Compound, Case, Method, Remark, Isotropic ⁵¹V hyperfine coupling a [MHz], Axial ⁵¹V hyperfine coupling b (A∥ = a + 2b) [MHz]
diamond cubic silicon, "vanadium interstitial, charge +1, spin 2, about D2d symmetry, nucleus: V with 10 Si at 2.47 to 2.75 Å, part of the defect and with the most spin", PBEsol on HSE06 geometries, "transition-metal guests' couplings missed their lab check; the ground state is unsure; not a gapped ground state in this method; the orbital term is left out, and may be large", -40.2, -1.74